When monoclinic C<sub>14</sub>H<sub>10</sub>BrN<sub>3</sub> (space group Cc, No. 9) is calculated with r²SCAN+rVV10, the electron occupation of the 4p subshell per bromine atom is 5.0 and the centroid of the occupied Br 4p PDOS (E<sub>VBM</sub> = 0) is -3.27 eV.
We ran r2SCAN on HfTi3Bi2 (space group C2/m) and found that its electron occupation of the 6p subshell per bismuth atom is 3.7 and its DOS-weighted average of E − E<sub>F</sub> over occupied Bi 6p states is -3.31 eV.